First-principles data

* the first transition state in the aqueous cleavage of the Ge-Ge bond of Ge(OH)3-GeH3 (a cluster model of germanium) by OH⁻ with N(CH3)4⁺, 3 further explicit waters, etchant at 1 mol/L, its parts already together, associative path; at this point: Ge-O forms: B3LYP-D4/C-PCM Ge(central)–Ge(leaving) bond length 2.431 Å, magnitude of the imaginary vibrational frequency 94 cm^-1, forming Ge–O bond distance 2.573 Å, attack angle relative to the bond to the leaving group 81 °
* second intermediate in the aqueous cleavage of the Ge-Ge bond of Ge(GeH3)(OH)2-GeH3 (a cluster model of germanium) by HF2⁻, no further explicit waters, etchant at 1 mol/L, associative path; at this point: with the bond broken and a new group on the center: B3LYP-D4/C-PCM Ge(central)–Ge(leaving) bond length 4.169 Å, length of the new Ge-F bond 1.800 Å, new bond–leaving group bond angle 104 °
* the intermediate in the aqueous oxidation of the Ge-Ge bond of Ge(OGeH3)(GeH3)2-GeH3 (a cluster model of germanium under its native oxide) by peracetic acid, 3 further explicit waters, etchant at 1 mol/L, multistep oxidation; at this point: adduct: B3LYP-D4/C-PCM Ge(central)–Ge(leaving) bond length 2.451 Å
* the second transition state in the aqueous cleavage of the Ge-Ge bond of Ge(GeH3)(OH)2-GeH3 (a cluster model of germanium) by OH⁻, 1 further explicit water, etchant at 1 mol/L, associative path; at this point: Ge-Ge breaks: B3LYP-D4/C-PCM Ge(central)–Ge(leaving) bond length 3.327 Å, magnitude of the imaginary vibrational frequency 42 cm^-1